Calculated properties

At the DFT-r2SCAN level, ScRh3Ir2 in P-3m1 shows a net spin moment of 0.00 μ_B/atom.